Computed values

* Ru(0001) slab with an ordered (2×2) overlayer of O adatoms in threefold hcp positions (¼ monolayer), I atom (bonded to Si, and to Ru of the surface; one of 3 alike) of intact adsorbed SiI4, coverage 0.99 per nm²: r²SCAN+rVV10 (remark: at best metastable, as a reacted form is lower) internuclear distance of the iodine-silicon bond 2.70 angstrom, I–Ru bond length to the surface 2.76 angstrom, height relative to the topmost heavy atom of the surface before adsorption 1.6 angstrom
* clean β-Si3N4(0001) slab, I atom (bonded to Si, and to Si of the surface; one of 2 alike) of intact adsorbed SiH2I2, coverage 0.67 per nm²: r²SCAN+rVV10 (remark: the surface is metastable, as it has a lower form; at best metastable, as a reacted form is lower) internuclear distance of the iodine-silicon bond 2.49 angstrom, I–Si bond length to the surface 2.74 angstrom, height relative to the topmost heavy atom of the surface before adsorption 1.9 angstrom